Calculated properties

When a (110)-oriented surface of monoclinic Hg2 Mn3 O8 (C2/m) is calculated with r2SCAN+U, the surface energy is 1.02 J/m².
We ran r2SCAN on a (11-20)-oriented surface of rhombohedral Ga3 Ni4 Si1 (R3) (non-spin-polarized) and found that its surface energy is 1.62 J/m².
We ran r2SCAN on a (101)-oriented surface of orthorhombic Hf1 Mo1 V1 (Imma) and found that its surface energy is 2.70 J/m².
When the (0001) surface of Zr4TlC3 (P63/mmc) is calculated with r2SCAN, the surface energy is 1.69 J/m².